DFT results

Calculations on SiMe2(NMe2)2 adsorbed on amorphous SiO2 with 4.1 OH per nm² (coverage 0.69 per nm², intact) with r2SCAN+rVV10 (remark: one small patch, and a learned potential made the glass; the surface is metastable, as it has a lower form) yield an E_def(surface) of 0.32 eV, an adsorbate contribution to the deformation energy of 0.19 eV, an interaction energy of the deformed adsorbate and surface of -1.81 eV and a non-local dispersion part of the adsorption energy of -0.41 eV. Calculations on an O atom (bonded to 2 In, 1 Ga and 1 Zn; 2.79 Å from the defect) at an O vacancy (charge 0; the missing O was bonded to 1 In, 1 Ga and 1 Zn; nearest metals Ga at 1.6 Å, In at 2.4 Å, Zn at 2.5 Å, Zn at 2.8 Å and In at 3.0 Å) in non-crystalline InGaZnO4 formed by cooling at 270 kelvin per picosecond with r2SCAN (remark: such values missed their lab check; a learned potential made the glass; it may ionize in a larger cell) yield a NQCC C_Q for ¹⁷O of 1.93 MHz and an EFG tensor asymmetry of 0.30.